crystal; space group; case; theory; remark; result
tantalum metal; Im3̄m; Ir_Ta at the 1/2⟨111⟩ edge dislocation, slip vector 1/2⟨111⟩ on (110), line sense along ⟨112⟩, one defect per 8.0 Å of dislocation length; DFT-PBEsol; -; "nearest-neighbor distance of Ir at the dislocation core 2.53 angstrom; Löwdin charge on Ir at the dislocation core 0.34 e; lowest-energy site to core center distance 1.2 angstrom; excess Voronoi volume of its most stable site in the clean dislocation core -3.2 %"
extra Ir atom in organosilicate glass (SiCOH) with CH₂ as a quarter of its bridges; -; in the +1 charge state, mean over the most stable site of each cell; DFT (r2SCAN); "this method missed its lab check; the glass is a bond-switching model"; shortest Ir–X distance (X = any atom) 1.73 angstrom